Formula	Symmetry	System	Method	ΔHf [eV per atom]
AlRuSc2	Fm-3m	-	DFT (r2SCAN)	-0.56
AlGaSe3	R3m	-	r2SCAN+rVV10	-0.83
PtTl2Se2	Pbam	-	r2SCAN+rVV10	-0.44
Bi4Ba3O12	Im-3	-	DFT-PBEsol	-1.66
PbKAs	Pnma	-	r2SCAN+rVV10	-0.41
SnInSiAs	R3m	-	r2SCAN+rVV10	-0.07
GeBr2	P42/mnm	-	hybrid DFT (HSE06)	-0.53
La2O2Te	P-3m1	-	hybrid DFT (HSE06)	-3.08
CdGa4Bi4S	R3m	-	r2SCAN+rVV10	-0.14
Ti5In3	P63/mcm	-	DFT (r2SCAN)	-0.14
Ca2In	Pnma	-	DFT (r2SCAN)	-0.47
AlHgSbTe	Pmn21	-	DFT (r2SCAN)	-0.26
KGaSb3As	Pnma	-	r2SCAN+rVV10	-0.35
Ni3Cd2TeO8	P4332	-	r2SCAN+U	-1.31
PdAsP	Cc	-	DFT (r2SCAN)	-0.39
TlPb2LaSnSe4S	P63mc	-	DFT (r2SCAN)	-1.02
W3Si2O12	Pbcn	-	r2SCAN+U	-2.42
HgCs2SiTe4	I-42m	-	r2SCAN+rVV10	-0.68
VTaTi2C4	R-3m	no spin	DFT (r2SCAN)	-0.82
Bi3In	P-3m1	-	r2SCAN+rVV10	0.01
NdAsO4	P21/c	-	r2SCAN+rVV10	-2.62
CaB2C14	Fmm2	-	DFT (r2SCAN)	-0.09
alpha-Hg2MoO4	C2/c	-	hybrid DFT (HSE06)	-1.24
Si2OS3	R-3	-	r2SCAN+rVV10	-1.28